DFT results

[r2SCAN+rVV10] lanthanum yttrium antimonide LaY₂Sb₃ (Immm): average Bader volume of La = 23.4 Å³, average Bader volume of Y = 17.3 Å³, average Bader volume of Sb = 43.3 Å³